{"compound": "Ti4N", "space_group": "Pm-3m", "method": "HSE06", "electronic density of states near the Fermi level (within about 0.2 eV) [states/eV per atom]": 0.610}
{"compound": "dinickel boride", "space_group": "No. 140", "system": "+2.4% strain along [001], no Poisson relaxation", "method": "HSE06", "electronic density of states near the Fermi level (within about 0.2 eV) [states/eV per atom]": 0.366, "strain energy [meV atom⁻¹]": 5.429, "uniaxial stress (tension positive) [GPa]": 8.471}
{"compound": "ZrVW", "space_group": "No. 74", "method": "BEEF-vdW", "electronic density of states near the Fermi level (within about 0.2 eV) [states/eV per atom]": 1.228}
{"compound": "ordered YGa₁.₅Al₁.₅", "space_group": "No. 47", "method": "MS-PBEl", "electronic density of states near the Fermi level (within about 0.2 eV) [states/eV per atom]": 0.390}
{"compound": "IrNi", "space_group": "No. 221", "system": "with the lattice vectors of IrAl", "method": "PBEsol+SOC", "electronic density of states near the Fermi level (within about 0.2 eV) [states/eV per atom]": 1.462, "highest spin magnetic moment among all atomic sites [μB]": 0.000}
{"compound": "FeAuNi", "space_group": "I4mm", "method": "r²SCAN", "electronic density of states near the Fermi level (within about 0.2 eV) [states/eV per atom]": 0.820, "average band velocity magnitude at EF [10⁵ m/s]": 3.461, "spin polarization ratio near the Fermi energy [%]": -67.05, "G_Hill [GPa]": 47.54, "E_VRH [GPa]": 130.7, "elastic stiffness c11 [GPa]": 231.0}
{"compound": "PdNiGe", "space_group": "No. 129", "method": "HSE06", "electronic density of states near the Fermi level (within about 0.2 eV) [states/eV per atom]": 0.123}
{"compound": "beta-tin", "method": "LDA", "electronic density of states near the Fermi level (within about 0.2 eV) [states/eV per atom]": 0.488, "average band velocity magnitude at EF [10⁵ m/s]": 12.38}
{"compound": "V₃Te₂", "space_group": "No. 139", "method": "r2SCAN+D3(BJ)", "electronic density of states near the Fermi level (within about 0.2 eV) [states/eV per atom]": 0.709, "G_Hill [GPa]": 32.84, "E_VRH [GPa]": 84.64, "elastic stiffness c11 [GPa]": 180.1, "elastic stiffness c12 [GPa]": 78.74, "elastic stiffness c13 [GPa]": 19.02}
{"compound": "TaPd", "space_group": "No. 123", "method": "HSE06", "electronic density of states near the Fermi level (within about 0.2 eV) [states/eV per atom]": 0.568, "average band velocity magnitude at EF [10⁵ m/s]": 6.499, "G_Hill [GPa]": 77.70, "E_VRH [GPa]": 208.8, "elastic stiffness c11 [GPa]": 397.5, "elastic stiffness c12 [GPa]": 119.0}
{"compound": "ordered Ta₀.₅Nb₀.₅Al₂", "space_group": "No. 216", "system": "with the lattice vectors of ZrNbAl₄", "method": "HSE06", "electronic density of states near the Fermi level (within about 0.2 eV) [states/eV per atom]": 0.578}
{"compound": "Ti₂Au₂CuZnAl₂", "space_group": "No. 115", "system": "with the lattice vectors of Sc₂Au₂CuZnAl₂", "method": "r2SCAN+SOC", "electronic density of states near the Fermi level (within about 0.2 eV) [states/eV per atom]": 0.571}
{"compound": "Ag₂In", "space_group": "No. 63", "system": "under biaxial strain of -0.75% in the (001) plane", "method": "HISS", "electronic density of states near the Fermi level (within about 0.2 eV) [states/eV per atom]": 0.238, "strain energy [meV atom⁻¹]": 0.931, "average in-plane stress (tensile positive) [GPa]": -0.835}
{"compound": "La₂PdCuGe₂", "space_group": "No. 187", "system": "+2.4% strain along [1-100], no Poisson relaxation", "method": "r2SCAN+SOC", "electronic density of states near the Fermi level (within about 0.2 eV) [states/eV per atom]": 0.557, "strain energy [meV atom⁻¹]": 6.213, "uniaxial stress (tension positive) [GPa]": 3.530}
{"compound": "Ta₂W₂Al", "space_group": "No. 139", "system": "with the lattice vectors of Ta₂W₂Cu", "method": "LDA (VWN)", "electronic density of states near the Fermi level (within about 0.2 eV) [states/eV per atom]": 0.857}
{"compound": "ScCuSi", "space_group": "No. 194", "system": "under biaxial strain of +1.6% in the (0001) plane", "method": "r²SCAN", "electronic density of states near the Fermi level (within about 0.2 eV) [states/eV per atom]": 0.396, "strain energy [meV atom⁻¹]": 5.829, "average in-plane stress (tensile positive) [GPa]": 3.837}
{"compound": "Nb2TiC3", "space_group": "Immm", "method": "LDA", "electronic density of states near the Fermi level (within about 0.2 eV) [states/eV per atom]": 0.336}
{"compound": "MnPb₂", "space_group": "No. 140", "system": "+4.5% shear, axes [110] and [001]", "method": "r²SCAN", "electronic density of states near the Fermi level (within about 0.2 eV) [states/eV per atom]": 0.523, "highest spin magnetic moment among all atomic sites [μB]": 4.195, "strain energy [meV atom⁻¹]": 2.886, "shear stress [GPa]": 0.863}
{"compound": "WV₅N₃", "space_group": "No. 156", "method": "HSE06", "electronic density of states near the Fermi level (within about 0.2 eV) [states/eV per atom]": 0.417}
{"compound": "MgVN₂", "space_group": "No. 166", "method": "MS1", "electronic density of states near the Fermi level (within about 0.2 eV) [states/eV per atom]": 0.583, "average band velocity magnitude at EF [10⁵ m/s]": 3.044}
{"compound": "Mo₂GaC MAX phase", "system": "under biaxial strain of +2% in the (0001) plane", "method": "LDA", "electronic density of states near the Fermi level (within about 0.2 eV) [states/eV per atom]": 0.558, "strain energy [meV atom⁻¹]": 6.853, "average in-plane stress (tensile positive) [GPa]": 4.163}
{"compound": "B₃AlP₃As", "space_group": "No. 25", "method": "PBEsol+D3", "electronic density of states near the Fermi level (within about 0.2 eV) [states/eV per atom]": 0.063}
{"compound": "PdNiSi₂", "space_group": "No. 123", "method": "LDA", "electronic density of states near the Fermi level (within about 0.2 eV) [states/eV per atom]": 0.395, "average band velocity magnitude at EF [10⁵ m/s]": 6.283}
{"compound": "Si₇C", "space_group": "No. 6", "system": "with the lattice vectors of Ge₇C", "method": "optB88-vdW", "electronic density of states near the Fermi level (within about 0.2 eV) [states/eV per atom]": 0.057}